DFT results

formula & case & method & remark & adsorption energy, negative when adsorption is favourable [eV] \\
\hline
GaMe3 adsorbed on α-quartz SiO2(0001) with 9.7 geminal silanols per nm² & molecular adsorption, coverage 0.70 nm⁻² & RPBE-D3//r2SCAN+rVV10 & the same calculation in r2SCAN+rVV10 missed its lab check & -0.43 \\